First-principles data

Crystal & Space group & Functional & Formation energy referenced to the F$\bar{4}$3m phases of InSb and GaSb [meV per atom] \\
\hline
CuAu-ordered InGaSb2 & P-4m2 & r²SCAN+D4 & 19.65 \\